At the r²SCAN+D4 level, ordered InAs0.25P0.75 (space group Cm, monoclinic) shows a hole eff. mass (directional harmonic avg.) of 0.171 m_0.
At the r²SCAN+D3(BJ) level, PN2Cl5 (space group P1, triclinic) (remark: doubtful) shows a hole eff. mass (directional harmonic avg.) of 5.493 m_0.
At the DFT-PBEsol level, Al2S2Se (space group I4_1md, tetragonal) shows a hole eff. mass (directional harmonic avg.) of 1.836 m_0, a modulus of rigidity (Hill average) of 19.57 GPa, a Young's modulus (Voigt–Reuss–Hill average) of 47.94 GPa, an elastic tensor component C11 of 70.22 GPa, an elastic tensor component C12 of 10.19 GPa and an elastic tensor component C13 of 13.26 GPa.
At the r²SCAN+D3(BJ) level, Fr2AgInCl6 (space group Fm-3m, cubic) (remark: doubtful) shows a hole eff. mass (directional harmonic avg.) of 0.718 m_0.
According to TASK, gallium niobate (GaNbO4) (space group I-4, tetragonal) (remark: doubtful) has a hole eff. mass (directional harmonic avg.) of 4.305 m_0.
According to MN15-L, RbLi2Sb (space group R-3m, rhombohedral) has a hole eff. mass (directional harmonic avg.) of 0.371 m_0.
At the rev-vdW-DF2 level, BaIn2Te2Se2 (space group C2, monoclinic) (remark: doubtful) shows a hole eff. mass (directional harmonic avg.) of 0.828 m_0.
At the AM05 level, Pb3SnTe4 (space group C2/m, monoclinic) (remark: doubtful) shows a hole eff. mass (directional harmonic avg.) of 0.089 m_0.
At the DFT-PBEsol level, SrMgO2 (space group P4/nmm, tetragonal) (remark: doubtful) shows a hole eff. mass (directional harmonic avg.) of 1.480 m_0.
According to HSE06+D3(BJ), La2GaSbTe6 (space group Cm) has a hole eff. mass (directional harmonic avg.) of 0.437 m_0.
At the mBJ level, YAuTe2 (space group R-3m) shows a hole eff. mass (directional harmonic avg.) of 0.377 m_0.
According to r²SCAN+D3(BJ), GaAsSiTe (space group P3m1, trigonal) has a hole eff. mass (directional harmonic avg.) of 0.213 m_0.
At the mTASK level, ZnHgGe2O6 (space group R3, rhombohedral) shows a hole eff. mass (directional harmonic avg.) of 1.478 m_0.
According to DFT-PBEsol, BaZrS3 (space group R-3c) has a hole eff. mass (directional harmonic avg.) of 0.305 m_0.
At the DFT-PBEsol level, sodium aluminum molybdate (NaAlMo2O8) (space group P-3m1, trigonal) (remark: doubtful) shows a hole eff. mass (directional harmonic avg.) of 2.420 m_0.
According to revTPSS, GaAl6BN8 (space group F-43m, cubic) (remark: doubtful) has a hole eff. mass (directional harmonic avg.) of 0.632 m_0.
At the r²SCAN+D3(BJ)-ATM level, Ca2Y4SO7 (space group R3m, rhombohedral) (remark: doubtful) shows a hole eff. mass (directional harmonic avg.) of 1.581 m_0.
At the optB88-vdW level, BiSb3P4S4 (space group P1, triclinic) shows a hole eff. mass (directional harmonic avg.) of 0.415 m_0.
According to DFT-r2SCAN, GaAlB2As4 (space group Cm, monoclinic) has a hole eff. mass (directional harmonic avg.) of 0.200 m_0.
At the DFT-r2SCAN level, Ga2Al2B3P7 (space group Imm2, orthorhombic) shows a hole eff. mass (directional harmonic avg.) of 0.314 m_0, a modulus of rigidity (Hill average) of 81.01 GPa, a Young's modulus (Voigt–Reuss–Hill average) of 196.0 GPa, a Hill-averaged Poisson ratio of 0.210 and an empirical-model Hv of 12.23 GPa.
At the DFT-r2SCAN level, BeZn3Hg2S5Se (space group Cm, monoclinic) (remark: doubtful) shows a hole eff. mass (directional harmonic avg.) of 0.406 m_0.
At the DFT-PBEsol level, Pb4SSe3 (space group R3m) shows a hole eff. mass (directional harmonic avg.) of 0.522 m_0.
At the r²SCAN+rVV10 level, VPb2Br6 (space group C2/m, monoclinic) shows a hole eff. mass (directional harmonic avg.) of 1.776 m_0 and a largest single-site spin moment (m_max) of 2.688 Bohr magnetons.
According to PBEsol+D3(BJ), ordered Mg0.5Hg0.5S (space group R-3m, rhombohedral) has a hole eff. mass (directional harmonic avg.) of 0.873 m_0.
At the DFT-r2SCAN level, AgZn2AlSeS3 (space group Cm, monoclinic) (remark: doubtful) shows a hole eff. mass (directional harmonic avg.) of 0.572 m_0.
At the DFT-r2SCAN level, SrCa2N2 (space group P-3m1, trigonal) shows a hole eff. mass (directional harmonic avg.) of 1.475 m_0.
At the DFT-r2SCAN level, Be2Ge2PBi2As (space group P1, triclinic) (remark: doubtful: the gap is so narrow that the bands may be inverted) shows a hole eff. mass (directional harmonic avg.) of 0.108 m_0.
According to DFT (LDA), Ca2CdI2Br4 (space group C2/m, monoclinic) has a hole eff. mass (directional harmonic avg.) of 0.845 m_0, a modulus of rigidity (Hill average) of 9.21 GPa, a Young's modulus (Voigt–Reuss–Hill average) of 23.62 GPa, a highest zone-center phonon frequency of the computed cell of 242.3 cm-1 and a Hill-averaged Poisson ratio of 0.282.
At the DFT-r2SCAN level, Zn2HfSiO6 (space group R3, rhombohedral) shows a hole eff. mass (directional harmonic avg.) of 2.996 m_0.
According to DFT-r2SCAN, NaYSeTe (space group R3m, rhombohedral) (remark: doubtful: two programs disagree under PBEsol) has a hole eff. mass (directional harmonic avg.) of 0.428 m_0.
At the mBJ level, Sc2InAlN4 (space group P2/m) shows a hole eff. mass (directional harmonic avg.) of 0.552 m_0.
According to DFT-r2SCAN, NaAgTe (space group F-43m, cubic) has a hole eff. mass (directional harmonic avg.) of 0.263 m_0.